Sb substituting for As in BaCuAs (I41md) (1 in 10) was studied in optB88-vdW, where its ΔE_sub equals 0.4 eV.
Silicon replacing oxygen (site 3 of 5) in B-type Y2O3 (1 in every 27 substituted) was studied in DFT-PBEsol, where its ΔE_sub equals 10.1 eV.
Gallium replacing cadmium (next to 3 S and 1 Se) in Zn3Cd2SSe4 (#160) (1 in every 8 substituted) was studied in DFT-HSE06 (remark: doubtful), where its ΔE_sub equals 1.3 eV.
Sulfur replacing phosphorus (site 2 of 2) in ZrP (zirconium phosphide) (#160) (1 in every 14 substituted) was studied in DFT-r2SCAN, where its ΔE_sub equals -0.3 eV.
Within DFT-r2SCAN, bromine replacing chlorine (site 1 of 2) in Bi2STeCl2 (#156) (1 in every 8 substituted) (remark: doubtful: it includes the strain energy of another functional's geometry) is found to have a ΔE_sub of 0.2 eV.
Within DFT-r2SCAN, Ga substituting for Ti (3-fold site) in Ti8C5 (R-3m) (1 in 16) is found to have a ΔE_sub of 1.8 eV.
Silver replacing zinc (site 1 of 2) in La4Zn3Si5 (lanthanum zinc silicide) (#187) (1 in every 9 substituted) was studied in optB88-vdW (remark: doubtful: it includes the strain energy of another functional's geometry), where its ΔE_sub equals 0.5 eV.
Zr substituting for Ti (site 1 of 5) in Ti5Ta3N4 (P4mm) (1 in 20) was studied in DFT-PBEsol, where its ΔE_sub equals 0.6 eV.
Within DFT-PBEsol, lead replacing boron in cubic BN (1 in every 27 substituted) is found to have a ΔE_sub of 16.1 eV.
Within DFT-HSE06, iron replacing manganese in Cs2MnSnTe4 (cesium manganese tin telluride) (#2) (1 in every 4 substituted) (remark: doubtful: it includes the strain energy of another functional's geometry) is found to have a ΔE_sub of 0.8 eV.
Within BEEF-vdW, Bi substituting for Nb in Li3LaNb4O12 (Im-3) (1 in 8) (remark: doubtful: it includes the strain energy of another functional's geometry) is found to have a ΔE_sub of 4.4 eV.
Ga substituting for Pt (next to 4 Pd and 8 Pt) in MoPt6Pd (P4/mmm) (1 in 24) was studied in r2SCAN+rVV10, where its ΔE_sub equals -1.2 eV.
Lithium replacing vanadium in intermetallic VIr3 (#221) (1 in every 8 substituted) was studied in DFT-PBEsol, where its ΔE_sub equals 1.5 eV.
Within DFT-HSE06, K substituting for Sr in SrRuCoAs2 (I-4m2) (1 in 5) is found to have a ΔE_sub of 1.3 eV.
Within DFT-PBEsol, zirconium replacing scandium in intermetallic LaScTiIr2 (#119) (1 in every 5 substituted) is found to have a ΔE_sub of 0.1 eV.
Within optB86b-vdW, yttrium replacing calcium (site 1 of 2) in Ca2InGaN2 (calcium indium gallium nitride) (#99) (1 in every 8 substituted) (remark: doubtful: it includes the strain energy of another functional's geometry) is found to have a ΔE_sub of -1.5 eV.